DFT results

Q: What does r2SCAN+SOC give for Pb substituting for In (next to 12 Cu, 3 In and 1 Mg) in In3Cu8Mg (space group P3m1, #156) (1 of 9 replaced) (remark: doubtful: it includes the strain energy of another functional's geometry)?
A: The substitution energy is 0.86 eV.

Task: estimate the PBEsol+D3 result for Pb substituting for In (site 1 of 2) in In3AlP4 (space group I-42m) (1 in 12) (remark: doubtful: it includes the strain energy of another functional's geometry).
Answer: substitution energy 1.48 eV

Task: estimate the DFT (r2SCAN) result for Sr substituting for Ca in YCaS2 (space group P63/mmc, #194) (1 of 8 replaced).
Answer: substitution energy 0.04 eV

Q: What does hybrid DFT (HSE06) give for In substituting for B (site 3 of 3) in AlB6N7 (space group C2, #5) (1 of 24 replaced) (remark: doubtful: it includes the strain energy of another functional's geometry)?
A: The substitution energy is 7.63 eV.

Q: What does hybrid DFT (HSE06) give for W substituting for Cu in chalcostibite copper antimony disulfide (space group Pnma, #62) (1 of 8 replaced) (remark: doubtful: it includes the strain energy of another functional's geometry)?
A: The substitution energy is 2.91 eV.

Task: estimate the DFT (LDA) result for P substituting for S in CuCsS (space group Cmcm, #63) (1 of 12 replaced) (remark: doubtful: it includes the strain energy of another functional's geometry).
Answer: substitution energy 2.48 eV

Q: What does DFT (PBEsol) give for Ge substituting for Ti in C15 Co2Ti (space group Fd-3m, #227) (1 of 8 replaced)?
A: The substitution energy is 0.86 eV.

Task: estimate the hybrid DFT (HSE06) result for Sc substituting for Sn in lanthanum stannate pyrochlore (1 of 8 replaced) (remark: doubtful: it includes the strain energy of another functional's geometry).
Answer: substitution energy -1.97 eV